First-principles data

With PBEsol, we obtain for HfCoNiSi3 (R3m) (remark: without LO-TO splitting) a highest-frequency Γ mode without LO–TO splitting of 348 cm⁻¹. Calculations on Na2Al2SSe3 (C2, no. 5) (on the lattice of Ag2Al2SSe3) with r2SCAN (remark: without LO-TO splitting) yield a highest-frequency Γ mode without LO–TO splitting of 451 cm⁻¹. Calculations on ordered In0.75Ga0.25As (P-4m2, no. 115) (-0.75% biaxial strain in the (110) plane) with r2SCAN (remark: without LO-TO splitting) yield a highest-frequency Γ mode without LO–TO splitting of 248 cm⁻¹. Calculations on MgZn8 (I4/mmm, no. 139) with PET-OMat-S (machine-learned potential) (remark: without LO-TO splitting) yield a highest-frequency Γ mode without LO–TO splitting of 240 cm⁻¹.